With r²SCAN, we obtain for Na₂AgF₃ [Immm, orthorhombic] a volume per atom of 13.2 Å³ per atom.